Calculated properties

r²SCAN + transition-state theory with a kT/h prefactor gives a Si dangling bond with mixed back-bonding (two O, one Si) near SiO2-covered Si(110) (1.4 Å into the amorphous SiO2 from interface 1, total charge 0, reaction: Si• + H2O → Si-OH + H) (remark: one path at one site in one model; the released atom ends up bonded, not free; an end point may not be fully relaxed; more than one step, with one saddle converged; not checked against measurements) a log10 k_−1 (k_−1 in s⁻¹, reverse step, ZPE-corrected) at 125 °C of -0.1 and a log10 k_−1 (k_−1 in s⁻¹, reverse step, ZPE-corrected) at 400 °C of 5.5.
HISS + transition-state theory with a kT/h prefactor gives host O atom near the interface of a-Al2O3 on a-InGaZn4O7 (2.1 Å into the amorphous Al2O3 from interface 2, total charge +1, reaction: O-H → H on another O, sought towards the channel's middle) (remark: one path at one site in one model; the products have a lower arrangement; not checked against measurements) a log10 k_−1 (k_−1 in s⁻¹, reverse step, ZPE-corrected) at 125 °C of 4.3 and a log10 k_−1 (k_−1 in s⁻¹, reverse step, ZPE-corrected) at 400 °C of 8.0.
LC-ωPBE + transition-state theory with a kT/h prefactor gives an unsaturated Si bond with three Si back-bonds near the SiO2/Si0.75Ge0.25(001) interface, Si0.75Ge0.25 being strained to Si (0.8 Å into the Si0.75Ge0.25 from interface 2, total charge 0, reaction: Si• + H2O → Si-OH + H) (remark: one path at one site in one model; the bonds that change differ from those named; the released atom ends up bonded, not free; not checked against measurements) a log10 k_−1 (k_−1 in s⁻¹, reverse step, ZPE-corrected) at 125 °C of 0.7 and a log10 k_−1 (k_−1 in s⁻¹, reverse step, ZPE-corrected) at 400 °C of 5.9.
HSE06 + transition-state theory with a kT/h prefactor gives near-interfacial V_O in an amorphous HfO2/InGaZnO4 bilayer, both layers amorphous (0.5 Å into the amorphous InGaZnO4 from interface 2, total charge +2, reaction: H in the O vacancy + H on a nearby anion → the vacancy + H2) (remark: one path at one site in one model; not checked against measurements) a log10 k_−1 (k_−1 in s⁻¹, reverse step, ZPE-corrected) at 125 °C of 10.5 and a log10 k_−1 (k_−1 in s⁻¹, reverse step, ZPE-corrected) at 400 °C of 11.7.
r²SCAN + transition-state theory with a kT/h prefactor predicts that Si dangling bond back-bonded to two N and one O near the Si2N2O/Si(001) interface (3.4 Å into the amorphous Si2N2O from interface 2, total charge 0, reaction: Si• + H2O → Si-OH + H) (remark: one path at one site in one model; the bonds that change differ from those named; the released atom ends up bonded, not free; not checked against measurements) has a log10 k_−1 (k_−1 in s⁻¹, reverse step, ZPE-corrected) at 125 °C of -8.7 and a log10 k_−1 (k_−1 in s⁻¹, reverse step, ZPE-corrected) at 400 °C of 0.4.
RPBE + transition-state theory with a kT/h prefactor predicts that a Ge dangling bond (backed by three O) near the interface of GeO2 on Ge(001) (3.7 Å into the amorphous GeO2 from interface 2, total charge 0, reaction: Ge-H + H′2 → Ge-H′ + HH′) (remark: one path at one site in one model; the products have a lower arrangement; not checked against measurements) has a log10 k_−1 (k_−1 in s⁻¹, reverse step, ZPE-corrected) at 125 °C of -21.8 and a log10 k_−1 (k_−1 in s⁻¹, reverse step, ZPE-corrected) at 400 °C of -7.4.
r²SCAN + transition-state theory with a kT/h prefactor gives near-interfacial V_O in an amorphous Al2O3/In3GaZn2O8 bilayer, both layers amorphous (6.6 Å into the amorphous In3GaZn2O8 from interface 2, total charge 0, reaction: the O vacancy + H2 → 2 H on its cations) (remark: one path at one site in one model; the H2 is bound to the site; an end point may not be fully relaxed; more than one step, with one saddle converged; not checked against measurements) a log10 k_−1 (k_−1 in s⁻¹, reverse step, ZPE-corrected) at 125 °C of 0.7 and a log10 k_−1 (k_−1 in s⁻¹, reverse step, ZPE-corrected) at 400 °C of 5.9.
HSE06 + transition-state theory with a kT/h prefactor gives Si dangling bond back-bonded to one Ge, one O and one Si near the interface of HfO2/SiO2 on Si0.75Ge0.25(001) pseudomorphically strained to Si (0.6 Å into the Si0.75Ge0.25 from interface 1, the upper (001) face of Si0.75Ge0.25 against SiO2, total charge +1, reaction: Si-H → bare Si + H in a nearby bond) (remark: one path at one site in one model; this method missed its lab check) a log10 k_−1 (k_−1 in s⁻¹, reverse step, ZPE-corrected) at 125 °C of 3.7 and a log10 k_−1 (k_−1 in s⁻¹, reverse step, ZPE-corrected) at 400 °C of 7.7.
HSE06 + transition-state theory with a kT/h prefactor predicts that near-interfacial V_O in an amorphous HfO2/InGaZn4O7 bilayer, both layers amorphous (1.8 Å into the amorphous HfO2 from interface 1, total charge 0, reaction: the O vacancy + H2 → 2 H on its cations) (remark: one path at one site in one model; may include a change elsewhere in the stack; not checked against measurements) has a log10 k_−1 (k_−1 in s⁻¹, reverse step, ZPE-corrected) at 125 °C of -7.0 and a log10 k_−1 (k_−1 in s⁻¹, reverse step, ZPE-corrected) at 400 °C of 1.4.
RPBE + transition-state theory with a kT/h prefactor gives a 2Si+1Al-backed N dangling-bond trap near Si3N4 on polar-face Al0.25Ga0.75N (1.2 Å into the amorphous Si3N4 from interface 1, the metal face, (0001), of Al0.25Ga0.75N against Si3N4, total charge 0, reaction: N• + H2 → N-H + H) (remark: one path at one site in one model; the released atom ends up bonded, not free; an end point may not be fully relaxed; not checked against measurements) a log10 k_−1 (k_−1 in s⁻¹, reverse step, ZPE-corrected) at 125 °C of 8.1 and a log10 k_−1 (k_−1 in s⁻¹, reverse step, ZPE-corrected) at 400 °C of 10.3.
HISS + transition-state theory with a kT/h prefactor gives an O vacancy near the a-SiO2/monolayer-MoS2 interface (2.5 Å into the amorphous SiO2 from interface 1, total charge +1, reaction: Si-H-Si → Si-Si + H on a nearby anion) (remark: one path at one site in one model; the products have a lower arrangement; not checked against measurements) a log10 k_−1 (k_−1 in s⁻¹, reverse step, ZPE-corrected) at 125 °C of -15.4 and a log10 k_−1 (k_−1 in s⁻¹, reverse step, ZPE-corrected) at 400 °C of -3.6.
r²SCAN+rVV10 + transition-state theory with a kT/h prefactor gives an As dangling bond with one As, one Ga and one In back-bond near the Al2O3/As-terminated In0.5Ga0.5As(001) interface (1.3 Å into the In0.5Ga0.5As from interface 1, the upper As-terminated (001) face of In0.5Ga0.5As against Al2O3, total charge 0, reaction: As-H + H2O → As-OH + H2) (remark: one path at one site in one model; an end point may not be fully relaxed; more than one step, with one saddle converged; the path dips below its end; not checked against measurements) a log10 k_−1 (k_−1 in s⁻¹, reverse step, ZPE-corrected) at 125 °C of -1.8 and a log10 k_−1 (k_−1 in s⁻¹, reverse step, ZPE-corrected) at 400 °C of 4.4.
r²SCAN+rVV10 + transition-state theory with a kT/h prefactor gives near-interfacial V_O in an amorphous HfO2/In2O3 bilayer, both layers amorphous (6.5 Å into the amorphous In2O3 from interface 1, total charge 0, reaction: the O vacancy + H2 → 2 H on its cations) (remark: one path at one site in one model; more than one step, with one saddle converged; not checked against measurements) a log10 k_−1 (k_−1 in s⁻¹, reverse step, ZPE-corrected) at 125 °C of 5.1 and a log10 k_−1 (k_−1 in s⁻¹, reverse step, ZPE-corrected) at 400 °C of 8.6.
r²SCAN + transition-state theory with a kT/h prefactor gives an O vacancy near the interface of HfO2/SiO2 on Si(001) (2.6 Å into the amorphous SiO2 from interface 1, the upper (001) face of Si against SiO2, total charge 0, reaction: among the atoms of Si-Si + HF, a step that breaks F-H and forms Hf-O, O-Hf, Si-H and Si-F) (remark: one path at one site in one model; a more direct path may be much lower; not checked against measurements) a log10 k_−1 (k_−1 in s⁻¹, reverse step, ZPE-corrected) at 125 °C of -41.9 and a log10 k_−1 (k_−1 in s⁻¹, reverse step, ZPE-corrected) at 400 °C of -19.2.
HISS + transition-state theory with a kT/h prefactor gives a near-interface Si dangling-bond defect backed by one N and two C at nitrided SiO2 on 4H-SiC(11-20) (0.6 Å into the 4H-SiC from interface 2, total charge -1, reaction: Si-H → H in one of that atom's back bonds) (remark: one path at one site in one model; the bonds that change differ from those named; the same calculation in HSE06 missed its lab check) a log10 k_−1 (k_−1 in s⁻¹, reverse step, ZPE-corrected) at 125 °C of 9.4 and a log10 k_−1 (k_−1 in s⁻¹, reverse step, ZPE-corrected) at 400 °C of 11.1.
HISS + transition-state theory with a kT/h prefactor gives a regular In-O bond near the interface of amorphous SiO2 on amorphous InGaZnO4 (model 2) (0.2 Å into the amorphous SiO2 from interface 2, total charge 0, reaction: In-O + H2O → In-OH + H-O) (remark: one path at one site in one model; the bonds that change differ from those named; not checked against measurements) a log10 k_−1 (k_−1 in s⁻¹, reverse step, ZPE-corrected) at 125 °C of 6.2 and a log10 k_−1 (k_−1 in s⁻¹, reverse step, ZPE-corrected) at 400 °C of 9.1.
RPBE + transition-state theory with a kT/h prefactor predicts that a two-Si-backed N dangling-bond trap near the Si3N4-on-Si(001) interface (1.6 Å into the amorphous Si3N4 from interface 2, total charge 0, reaction: N• + H2 → N-H + H) (remark: one path at one site in one model; the bonds that change differ from those named; the released atom ends up bonded, not free; a carrier stays in the bands, so the reacting atoms have another charge; not checked against measurements) has a log10 k_−1 (k_−1 in s⁻¹, reverse step, ZPE-corrected) at 125 °C of 8.1 and a log10 k_−1 (k_−1 in s⁻¹, reverse step, ZPE-corrected) at 400 °C of 10.3.
HSE06 + transition-state theory with a kT/h prefactor predicts that an O vacancy near the interface of amorphous HfO2 on amorphous In3GaZn2O8 (0.0 Å into the amorphous HfO2 from interface 2, total charge 0, reaction: the O vacancy + H2 → 2 H on its cations) (remark: one path at one site in one model; may include a change elsewhere in the stack; not checked against measurements) has a log10 k_−1 (k_−1 in s⁻¹, reverse step, ZPE-corrected) at 125 °C of 3.3 and a log10 k_−1 (k_−1 in s⁻¹, reverse step, ZPE-corrected) at 400 °C of 7.4.
RPBE + transition-state theory with a kT/h prefactor gives an O-vacancy defect near the Hf0.5Zr0.5O2(100) (orthorhombic)/SiO2 (amorphous) interface (5.0 Å into the amorphous SiO2 from interface 1, total charge 0, reaction: Si-Si + a free H atom → Si• + H-Si, or a bridge of H) (remark: one path at one site in one model; may include a change elsewhere in the stack; not checked against measurements) a log10 k_−1 (k_−1 in s⁻¹, reverse step, ZPE-corrected) at 125 °C of -3.7 and a log10 k_−1 (k_−1 in s⁻¹, reverse step, ZPE-corrected) at 400 °C of 3.3.
HSE06 + transition-state theory with a kT/h prefactor gives near-interfacial V_O in an amorphous Al2O3/InGaZnO4 bilayer, both layers amorphous (2.4 Å into the amorphous InGaZnO4 from interface 1, total charge 0, reaction: the O vacancy + H2 → 2 H on its cations) (remark: one path at one site in one model; not checked against measurements) a log10 k_−1 (k_−1 in s⁻¹, reverse step, ZPE-corrected) at 125 °C of -6.3 and a log10 k_−1 (k_−1 in s⁻¹, reverse step, ZPE-corrected) at 400 °C of 1.8.
RPBE + transition-state theory with a kT/h prefactor gives near-interfacial V_O in an amorphous Al2O3/InGa3Zn2O8 bilayer, both layers amorphous (0.7 Å into the amorphous Al2O3 from interface 1, total charge 0, reaction: the O vacancy + H2 → 2 H on its cations) (remark: one path at one site in one model; not checked against measurements) a log10 k_−1 (k_−1 in s⁻¹, reverse step, ZPE-corrected) at 125 °C of -10.9 and a log10 k_−1 (k_−1 in s⁻¹, reverse step, ZPE-corrected) at 400 °C of -0.9.
r²SCAN+rVV10 + transition-state theory with a kT/h prefactor predicts that a Ga dangling bond with two Sb and one O back-bond near the Al2O3/Ga-terminated GaSb(001) interface (0.2 Å into the GaSb from interface 1, the upper cation-terminated (001) face of GaSb against Al2O3, total charge 0, reaction: Ga• + H2 → Ga-H + H) (remark: one path at one site in one model; the released atom ends up bonded, not free; the products have a lower arrangement; not checked against measurements) has a log10 k_−1 (k_−1 in s⁻¹, reverse step, ZPE-corrected) at 125 °C of 4.2 and a log10 k_−1 (k_−1 in s⁻¹, reverse step, ZPE-corrected) at 400 °C of 8.0.
LC-ωPBE + transition-state theory with a kT/h prefactor gives dangling bond on a silicon atom with two Si and one O nearest neighbors, in the vicinity of the HfO2/Si(001) interface (0.4 Å into the Si from interface 1, the upper (001) face of Si against HfO2, total charge 0, reaction: Si• + H2O → Si-OH + H) (remark: one path at one site in one model; the released atom ends up bonded, not free; an end point may not be fully relaxed; more than one step, with one saddle converged; not checked against measurements) a log10 k_−1 (k_−1 in s⁻¹, reverse step, ZPE-corrected) at 125 °C of 3.7 and a log10 k_−1 (k_−1 in s⁻¹, reverse step, ZPE-corrected) at 400 °C of 7.7.
HSE06 + transition-state theory with a kT/h prefactor gives host O atom near the interface of a-HfO2 on a-InGa3Zn2O8 (2.0 Å into the amorphous HfO2 from interface 1, total charge +1, reaction: O-H → H on another O, sought towards the channel's middle) (remark: one path at one site in one model; the products have a lower arrangement; not checked against measurements) a log10 k_−1 (k_−1 in s⁻¹, reverse step, ZPE-corrected) at 125 °C of 3.1 and a log10 k_−1 (k_−1 in s⁻¹, reverse step, ZPE-corrected) at 400 °C of 7.3.